transfer of one H atom from adsorbed cyclo[CH₂CH₂CH₂CH₂CH₂CH₂] to the surface, giving cyclo[CH₂CH₂CH₂CH₂CH₂CH]*, on the silicon-terminated (110) facet of Mo₃Si | optB88-vdW//rev-vdW-DF2 (remark: not checked against measurements) | surface reaction energy ΔE, each adsorbate in its own cell: 0.31 eV
gas-phase dissociative ionization e⁻ + MoMeCl3 → MoCl3⁺ + CH3 + 2 e⁻ | B2GP-PLYP-D3(BJ)//ωB97X-D3(BJ) (remark: not checked against measurements) | thermochemical threshold E_th(0 K): 11.18 eV
wurtzite GaN with Ca on 33.3% of the cation sites and Ta on 16.7% of the cation sites, stress-free, one quasi-random Ga24Ca16Ta8N48 cell, single domain | r²SCAN (remark: the same calculation in r2SCAN+rVV10 missed its lab check; functionals disagree widely) | effective piezoelectric coefficient d33,f of a clamped film along c: 7.35 pm/V
initially bare anatase TiO2(101), after replacing 0.9 O per nm² by S, simulation cell with a 1.16 nm² cross-section parallel to the surface | r2SCAN+rVV10 (remark: from a provisional projection) | initial-state average ICOHP of the back bonds to O left unbroken, for surface Ti that gains 1 added S neighbors: -4.08 eV | bond-averaged ICOHP for intact back bonds from surface Ti with 1 added S to neighboring O, after modification: -4.20 eV
gas-phase reaction LaI3 + H2O → LaI2(OH) + HI | PBE0-D3(BJ) | size of the imaginary frequency along the reaction coordinate at the transition state: 92 cm⁻¹ | breaking O-H bond length in the transition state: 2.291 angstrom | breaking La-I bond length in the transition state: 3.402 angstrom | TS I-H bond distance (bond being made): 1.630 angstrom | TS La-O bond distance (bond being made): 2.103 angstrom
gaseous Mo(NtBu)2F2, name: bis(tert-butylimido)difluoromolybdenum | ωB97X-D3(BJ) | ZPVE: 7.075 eV
clean C(100)-(2×1) surface of diamond, with symmetric dimers, after uptake of 23.7 H atoms/nm², removal of one surface atom as CH4(g), simulation cell with a 1.01 nm² cross-section parallel to the surface | r2SCAN+rVV10 (remark: not checked against measurements; a rebuilt layer, which a real surface needn't reach; an upper bound; r2SCAN+rVV10's magnetism here may be an artefact) | removal energy at the easiest site found, with any ligands taken from the surface: 3.11 eV
MeNH2 adsorbed on bare W(110), coverage 0.88 per nm², intact | RPBE (remark: the same calculation in r2SCAN+rVV10 missed its lab check) | adsorption energy E_ads (negative = exothermic): -0.79 eV